First-principles data

Within PBEsol, rhombohedral B₅PAsSb₃ [R3m] ((101̄0) biaxial strain, ε = +1.5%) is found to have a calculated direct gap Eg,dir of 0.872 eV.